First-principles data

CH3Cl adsorbed on the Mo/N-terminated (001) surface of β-Mo2N; rev-vdW-DF2 (remark: this method missed its lab check); adsorption energy (negative if bound): -0.76 eV; formation energy (against CH4(g), HCl(g) and H2(g)): 0.09 eV
Cl on S's site with added H near the interface of amorphous HfO2 on monolayer MoS2, 1.3 Å into the monolayer MoS2 from interface 1; HSE06+D3(BJ) (remark: one site in one model; this method missed its lab check); isotropic Mo-95 hyperfine coupling of the atom with the most spin (charge state -1): 53.8 MHz
SiH2F2 on the Si/Ti-terminated C54 TiSi2(131) surface (a < b < c setting); rev-vdW-DF2 (remark: this method missed its lab check; some starts fell apart, so it may be short-lived); adsorption energy (negative if bound): -1.26 eV; formation energy (against HF(g), SiH4(g) and H2(g)): -3.74 eV
β-Si3N4(0001) surface with 6.0 NH2/nm² and 6.0 NH/nm², reaction N-Hf(NMe2)3* + NH3 + NH3 → N-Hf(NH2)(NMe2)2* + HNMe2 + NH3 (co-reactant's ligand exchange; following N-H* + Hf(NMe2)4 → N-Hf(NMe2)3* + HNMe2; the grafted Hf is bonded to one NH and one NH2 of the surface), surface supercell of 1.50 nm²; ωB97M-V//r2SCAN+rVV10 (remark: not checked against measurements); co-adsorption energy of both molecules before reaction (negative if bound): -1.05 eV; reaction energy (from the separated reactants to the separated products): 0.23 eV; reaction energy (from the separated reactants to the separated products, at the best site found): -0.04 eV; reaction energy (from the separated reactants to the adsorbed products, before desorption): -0.50 eV; desorption energy of both gaseous products: 0.73 eV
0.5 ML O(3-fold hollow)/Mo(110)-(2×1), C atom (bonded to O and Ru, and to 2 Mo of the surface) of intact adsorbed RuCpEt(CO)2, adsorbate coverage of 0.89 per nm²; r2SCAN on r2SCAN+rVV10 geometries; Bader charge of C (ground state): 0.45 e; Bader charge of C (with the core hole, counting its charge): -0.23 e; adsorbate's gain of Bader electrons with the core hole (which overstates the charge transfer): 0.95
NiZnSb [F-43m]; RPBE; lattice constant a: 6.016 Å
H2 adsorbed on Ni/Si-terminated NiSi(010) (axes b < a < c); RPBE//rev-vdW-DF2 (remark: the same calculation in rev-vdW-DF2 missed its lab check); adsorption energy (negative if bound): 0.11 eV
substitutional chlorine impurity (Cl_O) in amorphous In-Ga-Zn-O of composition In:Ga:Zn = 2:2:1, charge +1, as a chloride ion, with Cl bonded to In at 2.71 Å, In at 2.77 Å, In at 2.86 Å; DFT (r2SCAN) (remark: a learned potential made the glass); highest harmonic wavenumber of the defect's atoms, with the host held: 205 cm-1; Bader charge of that Cl: -0.70 e
Si(001) surface with a 2×1 surface unit cell and H termination, reaction GaCl3(g) + H* → GaCl2* + HCl(g) (exchange with a surface group; the two bonds swap partners) at a surface Ge atom next to Si, surface supercell of 2.36 nm²; r2SCAN+rVV10 (remark: not checked against measurements); activation barrier (from the adsorbed state): 1.09 eV; transition-state energy (relative to the separated reactants): 0.37 eV; reverse barrier (from the adsorbed products): 0.72 eV; overall barrier (largest rise from any state to a later one, desorption included): 1.09 eV
monoclinic ZrO2 [P2_1/c], Ge dopant on a Zr site, net magnetization 1 μB (q = +1), 0 μB (q = 0); hybrid DFT (HSE06) (remark: the host also self-traps holes; such energies were too low in their lab check); vertical photoionization energy (hole release from charge +1): 1.85 eV
the aqueous cleavage of the Si-O bond of Si(CH=CH2)(OH)2-OSiH3 (a cluster model of a low-k film or a silane's monolayer) by F⁻, 3 further explicit waters, etchant at 1 mol/L, associative path; B3LYP-D4/C-PCM (remark: this method missed its lab check); Gibbs energy rise at 25 °C (between the two points that set ωB97M-V's barrier): 75.9 kJ/mol
freestanding (-111)-oriented monoclinic HfO2 (P21/c) thin film with a thickness of 6 cation layers, clean film with 2 In on the Hf sublattice and 1 O vacancy per cell (A = 44 Å²), In in the cation layer nearest the vacuum; r2SCAN on r2SCAN+rVV10 geometries (remark: not checked against measurements); solution energy (taking up bixbyite In2O3 and giving off monoclinic HfO2): 0.078 eV per In; change on doping in the vacuum-level step (face near the dopants minus far face): -0.63 eV
gas-phase dissociation Ir(MeCp)(chd)⁻ (rearranged) → Ir(chd)⁻ + MeCp, chd: 1,3-cyclohexadiene; ωB97M-V//ωB97X-D3(BJ) (remark: not checked against measurements; the ion is at best metastable); dissociation energy at 0 K: 4.06 eV
F⁻ formation from gaseous ZrH2F by electron-induced ion-pair dissociation, leaving ZrH2⁺; ωB97M-V//ωB97X-D3(BJ) (remark: not checked against measurements); thermochemical threshold energy at 0 K: 10.46 eV
tetragonal (P42/nmc) Hf0.5Zr0.5O2 with Ga on 6.25% of the cation sites and compensating vacancies on 1.56% of the O sites, clamped to the polar phase's (111) plane at +2% biaxial strain, in its own lowest orientation, one quasi-random Hf15Zr15Ga2O63 cell; HSE06 on r2SCAN+rVV10 geometries (remark: not checked against measurements; the tetragonal cell is distorted, and is tetragonal only on average); highest filled level relative to the polar Pca21 film's (aligned at the anions): -0.11 eV; lowest empty level relative to the polar Pca21 film's (aligned at the anions): 0.49 eV
non-crystalline In–Ga–Zn oxide with [In]:[Ga]:[Zn] = 1:2:1, Ga atom (bonded to 4 O; 2.54 Å from the defect) at interstitial H (charge +1; as a hydroxyl; nearest metals In at 2.5 Å, Ga at 2.5 Å, In at 2.6 Å, Ga at 3.0 Å and Ga at 3.0 Å); DFT (r2SCAN) (remark: not checked against measurements; a learned potential made the glass; includes a lasting rearrangement of the glass; without the cell's charged background, about 0.2 eV higher per unit of positive charge; with the core hole its sign may differ); initial-state Ga 1s binding-energy shift (relative to its element's mean in the defect-free film): 0.25 eV; initial-state Ga 1s binding-energy shift (relative to the same atom without the defect): 0.09 eV
gas-phase reaction Nb(NtBu)(NEt2)3 → Nb(NtBu)(NHEt)(NEt2)2 + C2H4; PBE0-D3(BJ); magnitude of the transition state's imaginary frequency: 997 cm-1; C-H distance in the transition state (breaking bond): 1.707 Å; N-C distance in the transition state (breaking bond): 1.534 Å; N-H distance in the transition state (forming bond): 1.153 Å
am-InGaZnO4 with a surface OH concentration of 6.9 per nm², Al atom (bonded to 2 C and Cl, and to O of the surface) of intact adsorbed AlMe2Cl, adsorbate coverage of 0.86 per nm²; r2SCAN ΔSCF on r2SCAN+rVV10 geometries (remark: its lab check passed, but had no case like this; one small patch, and a learned potential made the glass; the surface is metastable, as it has a lower form; its calibration, in a metal, may not carry over; a bond of the surface opens); core-level Al 2p3/2 binding energy (from the vacuum level of the adsorbate-free surface, calibrated to one measured line): 78.32 eV
gas-phase reaction HfCl3Br → HfCl3 + Br; PBE0-D3(BJ) (remark: not checked against measurements); bond dissociation enthalpy at 298 K: 431.2 kJ/mol; reaction entropy at 298 K and 1 bar: 133 J/(mol K)
TiN, Pd–vacancy pair moving on the Ti sublattice, path: the lowest for long-range travel; RPBE (remark: not checked against measurements); migration barrier: 2.66 eV
gallium zinc oxide (amorphous, 1 Ga per 2 Zn), H atom (of a hydroxyl; nearest O at 0.967 and 2.49 Å; its O has Zn at 1.89 Å (which has 4 O), Zn at 2.13 Å (6 O)) at interstitial H (charge -1; as a hydroxyl; nearest metals Ga at 2.3 Å, Zn at 2.3 Å, Zn at 2.4 Å, Zn at 2.6 Å and Zn at 2.7 Å); HSE06 on r2SCAN geometries (remark: such values missed their lab check, which had only other elements; a learned potential made the glass; metals trap two of the electrons, and in HSE06 such forms are almost never as stable as charge +1; includes a lasting rearrangement of the glass); quadrupole coupling C_Q of ²H: 0.297 MHz; field-gradient asymmetry η: 0.04
disordered RuO2 layer on Ru(0001), with 3.8 OH per nm² (a model of ruthenium's native oxide), reaction WF6 → WF5* + F* (with further changes of bonds), supercell area of 1.57 nm²; rev-vdW-DF2//r2SCAN+rVV10 (remark: not checked against measurements; its electronic state is in doubt; one patch of a glass that a learned potential made; other bonds change too); reaction energy (from the separated reactants to the adsorbed products, with the surface annealed): -1.26 eV
alpha-MoTe2, C dopant on a Te site; hybrid DFT (HSE06) (remark: a less sure level); transition level above valence band (0/-1): 0.79 eV; transition level below conduction band (0/-1): 0.42 eV
Cl⁻ formation from gaseous GaCl3(OH2) by electron-induced ion-pair dissociation, leaving GaCl2(OH2)⁺; CCSD(T)//ωB97X-D3(BJ) (remark: not checked against measurements); thermochemical threshold energy at 0 K: 7.79 eV
an isolated pair of neutral Ca and Tc atoms, lowest electronic state found; scalar-relativistic r2SCAN; highest occupied orbital energy (0.25 Å apart): -5.83 eV; highest occupied orbital energy (0.3 Å apart): -5.32 eV; highest occupied orbital energy (0.35 Å apart): -4.93 eV; highest occupied orbital energy (0.4 Å apart): -6.07 eV; highest occupied orbital energy (0.45 Å apart): -5.15 eV; highest occupied orbital energy (0.5 Å apart): -4.30 eV
Si dangling bond (backed by three O) near the interface of nitrided SiO2 on Si0.75Ge0.25(110) strained to Si, in the amorphous SiO2, 6.1 Å away from interface 1; DFT (r2SCAN) (remark: one site in one model; a lower electronic state wasn't relaxed; the same calculation in HSE06 missed its lab check); effective correlation energy U (charge 0): 1.55 eV
bare monoclinic HfO2(-111), Ti atom (bonded to 4 Cl, and to O of the surface) of intact adsorbed TiCl4, coverage 0.76 per nm²; PBEsol ΔSCF on r2SCAN+rVV10 geometries (remark: not checked against measurements; less sure, as electrons probably drifted into a level that the hole pulls down; less sure for a transition metal in a compound); core-level Ti 2p3/2 binding-energy shift (relative to Ti bonded to 4 Cl in gaseous TiCl4): -1.57 eV
non-crystalline In–Ga–Zn oxide with [In]:[Ga]:[Zn] = 4:1:1, O atom (bonded to 2 In and 1 Ga at 1.86 to 2.10 Å), quenched sample no. 3, free of defects; DFT (r2SCAN) (remark: such values missed their lab check; a learned potential made the glass); quadrupole coupling C_Q of ¹⁷O: 4.56 MHz; field-gradient asymmetry η: 0.17
gas-phase dissociative ionization e⁻ + nacnac → CH3NC(CH3)CHC(CH3)N⁺ (rearranged) + CH3 + 2 e⁻, parent molecule: the neutral radical of the N,N'-dimethyl-2,4-pentanediiminato ligand; B2GP-PLYP-D3(BJ)//ωB97X-D3(BJ) (remark: not checked against measurements; spin-contaminated); thermochemical threshold energy at 0 K: 8.30 eV
gas-phase negative ion formation via e⁻ + AlHI → AlI⁻ + H; r2SCAN-D4//ωB97X-D3(BJ) (remark: not checked against measurements); thermochemical threshold energy at 0 K: 1.16 eV
clean Rh(111), C atom (bonded to 3 H and N; one of 2 alike) of intact adsorbed SiMe3(NMe2), adsorbate coverage of 1.01 per nm²; PBEsol ΔSCF on r2SCAN+rVV10 geometries (remark: its lab check passed, but had no case like this); core-level C 1s binding energy (from the Fermi level, calibrated to one measured line): 285.24 eV
F in place of one Al atom in the top plane of the Al/Co-terminated CoAl(110) surface, F relaxes off the site; rev-vdW-DF2 (remark: this method missed its lab check on pure metals); substitution energy (F taken from gaseous HF minus ½ H2, Al returned to solid Al): 1.93 eV; segregation energy (from the like site 4.1 Å deep, negative if this site is favored): -3.35 eV